Computed values

SrCo2ZrO6 (P4/mmm)
functional: GGA-PBE
remark: doubtful
electronic density of states near the Fermi level (within about 0.2 eV): 0.361 states/eV per atom

trigonal Mo2W (P-3m1)
functional: AM05
electronic density of states near the Fermi level (within about 0.2 eV): 0.559 states/eV per atom
average vF: 7.494 10⁵ m/s

cubic TiCo (Pm-3m)
functional: revPBE
electronic density of states near the Fermi level (within about 0.2 eV): 0.910 states/eV per atom
average vF: 3.524 10⁵ m/s
spin polarization around the Fermi energy: 37.73 %
maximum site-projected spin moment: 0.889 μB

CsCl-type RuHf
functional: r²SCAN
electronic density of states near the Fermi level (within about 0.2 eV): 0.182 states/eV per atom
average vF: 7.856 10⁵ m/s
shear modulus (VRH average): 109.5 GPa
Hill-averaged Young's modulus: 280.2 GPa
stiffness matrix element C11: 415.1 GPa
stiffness matrix element C12: 110.6 GPa